| formula | symmetry | case | theory | remark | result |
|---|---|---|---|---|---|
| GaTh | #62 | neutral N_{i} defect, 32-atom simulation cell | r²SCAN | - | near-Fermi-level density of states (DOS, window half-width ≈ 0.4 eV) 0.757 states/eV per atom |
| C2Mo2P3W3 | #156 | Ta_{Mo} defect (site 2 of 2), 16.7% Ta doping | rev-vdW-DF2 | - | near-Fermi-level density of states (DOS, window half-width ≈ 0.4 eV) 0.349 states/eV per atom |
| shandite-type Ni3S2Sn2 | - | Pb_{Sn} defect (8-fold site), 1 out of 8 | GGA-PBEsol | doubtful | near-Fermi-level density of states (DOS, window half-width ≈ 0.4 eV) 0.470 states/eV per atom |
| ordered Sn0.5Ge0.5BiSbTe4 | #12 | - | LDA | - | near-Fermi-level density of states (DOS, window half-width ≈ 0.4 eV) 0.442 states/eV per atom |
| TaNbC2 | R-3m | neutral Ta vacancy, 28-atom cell | PW91 | - | near-Fermi-level density of states (DOS, window half-width ≈ 0.4 eV) 0.290 states/eV per atom |
| (010) orthorhombic nickel germanide surface | - | thickness t = 6.9 Å | PW91 | - | near-Fermi-level density of states (DOS, window half-width ≈ 0.4 eV) 0.517 states/eV per atom |
| Ti6BGaSi | P-6 | - | LDA | doubtful | near-Fermi-level density of states (DOS, window half-width ≈ 0.4 eV) 0.910 states/eV per atom |
| YCI | C2/m | - | r2SCAN+D3(BJ) | - | near-Fermi-level density of states (DOS, window half-width ≈ 0.4 eV) 0.246 states/eV per atom |
| cubic palladium diselenide | - | neutral V_{Pd} defect, 24-atom simulation cell | r²SCAN | - | near-Fermi-level density of states (DOS, window half-width ≈ 0.4 eV) 0.554 states/eV per atom |
| FeV3Zr2 | #166 | - | r²SCAN | - | near-Fermi-level density of states (DOS, window half-width ≈ 0.4 eV) 0.893 states/eV per atom |
| PtPd2Ni3Si3 | Amm2 | - | r²SCAN | - | near-Fermi-level density of states (DOS, window half-width ≈ 0.4 eV) 0.230 states/eV per atom |
| TiTaSi4 | C2 | Sb substituting for Si (site 1 of 4), 1 in 20 | rev-vdW-DF2 | - | near-Fermi-level density of states (DOS, window half-width ≈ 0.4 eV) 0.449 states/eV per atom |
| ordered SnAs0.75P0.25 | #221 | neutral V_{As} defect, 32-atom simulation cell | vdW-DF-cx | - | near-Fermi-level density of states (DOS, window half-width ≈ 0.4 eV) 0.427 states/eV per atom |
| C2HfTa | #166 | - | GGA-PBE | - | near-Fermi-level density of states (DOS, window half-width ≈ 0.4 eV) 0.262 states/eV per atom |
| Nb6PbSn | #200 | Zn_{Sn} defect, 1 out of 4 | GGA-PBE | doubtful: the average over energy may be far from the value at the Fermi level itself, and can even change the other way | near-Fermi-level density of states (DOS, window half-width ≈ 0.4 eV) 1.090 states/eV per atom |
| tetragonal NiZn | - | - | MS2 | - | near-Fermi-level density of states (DOS, window half-width ≈ 0.4 eV) 0.358 states/eV per atom |
| CdI2-type palladium ditelluride | - | -1% biaxial strain in the (0001) plane | LDA | - | near-Fermi-level density of states (DOS, window half-width ≈ 0.4 eV) 0.478 states/eV per atom |
| N4Nb3Ru | #156 | Sn_{Nb} defect (site 1 of 3), doped with 16.7% tin and biaxially strained by -0.75% in the (0001) plane | PW91 | - | near-Fermi-level density of states (DOS, window half-width ≈ 0.4 eV) 0.455 states/eV per atom |
| AlGaNP | #25 | Si_{P} defect, 1 out of 8 | GGA-PBE | - | near-Fermi-level density of states (DOS, window half-width ≈ 0.4 eV) 0.150 states/eV per atom |
| ordered W0.5Mo0.5N | #156 | neutral V_{Mo} defect, +1% biaxial strain in the (0001) plane, 36-atom supercell | optB88-vdW | - | near-Fermi-level density of states (DOS, window half-width ≈ 0.4 eV) 0.472 states/eV per atom |
| MoSSe3Ta | #156 | Cl_{S} defect, 1 out of 4 | PBE+D3(BJ) | - | near-Fermi-level density of states (DOS, window half-width ≈ 0.4 eV) 0.270 states/eV per atom |
| MnSiTa | #157 | Ge_{Si} defect (next to 6 Mn and 3 Ta), 1 out of 9 | GGA-PBEsol | - | near-Fermi-level density of states (DOS, window half-width ≈ 0.4 eV) 0.702 states/eV per atom; degree of spin polarisation around E_F 13.40 %; total magnetic moment per cell 5.151 μ_B; maximum spin magnetic moment on a single atom 0.715 μ_B |
| face-centered cubic gold | - | - | PW91+SOC | - | near-Fermi-level density of states (DOS, window half-width ≈ 0.4 eV) 0.330 states/eV per atom |
| CoNiSi4 | Pmmn | Fe substituting for Co, 1 in 4 | LAK | - | near-Fermi-level density of states (DOS, window half-width ≈ 0.4 eV) 0.219 states/eV per atom |